Simulation summary

Calculations on Al₂Co₃B₂ (Cmmm) with r²SCAN yield a net spin moment of 0.32 μ_B/atom.
Calculations on InMn₂TlBr₈ (C2/m) with r2SCAN+U+rVV10 shifted to the HSE06 gap yield a static refractive index n(0) of 1.97, an ε∞ of 3.89, a real refractive index (589 nm) of 2.05, an optical birefringence (λ → ∞) of 0.081, a birefringence at 589 nm of 0.095 and an Abbe's number of 16.
With r²SCAN, we obtain for MgPt2Sn2 (C2/m) an unscreened plasma frequency of 4.90 eV, a root-mean-square Fermi velocity of 8.93 ×10⁵ m/s, a bulk resistivity × electron mean free path of 18.8 ×10⁻¹⁶ Ω m², a minimum unscreened plasma frequency of 3.62 eV, a largest principal value of ωp of 6.12 eV and a product of resistivity and electron mean free path along the most favourable axis of 12.6 ×10⁻¹⁶ Ω m².
With r²SCAN, we obtain for the 121Sb Mössbauer spectrum of CrPaSb2O8 (Cmmm) an isomeric shift of Sb referred to InSb of -2.40 mm/s, a Sb Mössbauer quadrupole coupling constant e²qQ of 2.11 mm/s, an EFG tensor eigenvalue Vzz for Sb of -4.82 ×10²¹ V/m² and an antimony electric field gradient (EFG) asymmetry parameter of 0.78.
Calculations on Sr3In7Ga2 (Cmmm) with r²SCAN yield a bulk resistivity times mean free path along the axis where the product is largest of 30.8 ×10⁻¹⁶ Ω m².
Calculations on AcSiS₃ (P2₁/c) with r2SCAN+rVV10 yield an E_hull of 0.0 meV per atom, an energy of cohesion of 5.30 eV per atom, a calculated density of 4.77 g/cm^3 and an E_form (SOC) of -1.717 eV per atom.
Calculations on Ba3InPu2O9 (P-3m1) with r²SCAN yield a closest Pu–O contact distance of 2.14 Å, a closest In–O contact distance of 2.16 Å and a closest Ba–O contact distance of 2.98 Å.
With r2SCAN+rVV10, we obtain for BiAlSe (P21/m) a mh* (DOS) of 0.88 m_0, an effective density of states in the valence band at room temperature of 2.1e+19 cm⁻³ and a ΔE(VB1–VB2) of 0.33 eV.
Calculations on Ga₃Rh₄Ti (P4/mmm) with r²SCAN yield a bulk elastic modulus of 214 GPa.
With r²SCAN, we obtain for AuCu₄Pt₃ (I4/mmm) an ε″ (interband, 0.5 eV) of 88, an ε″ (interband, 0.75 eV) of 49, an ε″ (interband, 1 eV) of 33, an ε″ (interband, 1.25 eV) of 26, an ε″ (interband, 1.5 eV) of 24 and an ε″ (interband, 2 eV) of 15.
Calculations on SrLaAgSn (F-43m) with HSE06 yield a calculated band gap in the presence of spin-orbit coupling of 0.00 eV.
Calculations on ZnCa₂Sb₂ (Cmc2₁) with r2SCAN+rVV10 shifted to the HSE06 gap yield a calculated E_onset − Eg of 0.39 eV, an E_onset (direct absorption, α = 10/μm) of 2.29 eV, a direct absorption coefficient at 589 nm of 5.4 per μm and a maximum theoretical PV efficiency for a 0.5-micrometer-thick absorber (direct absorption only) of 15.3 %.